YbNiGa (001) (space group No. 62), 7.3-Å-thick slab / HSEsol / calculated bandgap: 0.0 eV
SnZnSe$_2$ (space group No. 186) / HISS / calculated bandgap: 1.2 eV
Ga$_4$Al$_3$N$_7$ (space group No. 44) / HSE / calculated bandgap: 3.9 eV
BaSrSbI (11$\bar{2}$0) (space group No. 160), 7.3-Å-thick slab / r²SCAN / calculated bandgap: 0.9 eV
Mn$_6$FeCo$_5$ (space group No. 71) / HISS / calculated bandgap: 0.0 eV
OsRuP4 (space group P2/m), (110) surface, 7.5 Å film / GGA-PBEsol / calculated bandgap: 0.0 eV
Ni$_6$In$_2$C (111) (space group No. 225), 4.3-Å-thick slab / r²SCAN / calculated bandgap: 0.0 eV
MgBe$_2$S$_3$ (010) (space group No. 9), 5.5-Å-thick slab / GW (G0W0 from PBEsol) / calculated bandgap: 5.0 eV
Zr$_3$Nb$_2$N$_5$ (100) (space group No. 12), 9.2-Å-thick slab / HSE / calculated bandgap: 0.0 eV
Al$_5$As$_3$PSb (space group No. 8) / HSE / calculated bandgap: 1.5 eV
B1 cadmium(II) telluride / TM / calculated bandgap: 0.0 eV; vs experiment: CdTe (F-43m): band gap = 1.49 eV (300 K)
KMoPO$_5$Cl (100) (space group No. 129), 12.9-Å-thick slab / r²SCAN / calculated bandgap: 1.2 eV
LuSeO$_3$Cl (010) (space group No. 62), 3.4-Å-thick slab / HSE / calculated bandgap: 6.2 eV
RuCo$_2$Al (110) (space group No. 225), 8.2-Å-thick slab / TASK / calculated bandgap: 0.0 eV
Ba$_2$MnSi$_3$ (space group No. 69) / HSE / calculated bandgap: 0.0 eV
K$_2$PtTeSe (space group No. 12) / PBE0 / calculated bandgap: 2.4 eV
Hf2Au3 (space group P4/nmm), (100) surface, 8.8 Å film / HSE / calculated bandgap: 0.0 eV
Y$_3$Ge$_2$ (100) (space group No. 127), 7.5-Å-thick slab / HISS / calculated bandgap: 0.0 eV
Sc$_4$Au$_2$CuGa (11$\bar{2}$0) (space group No. 166), 4.7-Å-thick slab / r²SCAN / calculated bandgap: 0.0 eV
FrAuI$_2$Cl (100) (space group No. 139), 4.1-Å-thick slab / HSE / calculated bandgap: 1.6 eV
FeCuO (space group No. 129), ultrathin sheet, 2-layer-thick film / rVV10 (remark: not the ground state) / calculated bandgap: 0.0 eV
diindium pentatelluride (space group No. 12), ultrathin sheet, 4-layer-thick film / r²SCAN+D3(BJ)-ATM / calculated bandgap: 1.0 eV
Nb$_5$Mn$_4$Ru (space group No. 123) / HISS / calculated bandgap: 0.0 eV
zirconium(IV) pyrophosphate (001) (space group No. 58), 5.4-Å-thick slab / DFT-LDA / calculated bandgap: 3.5 eV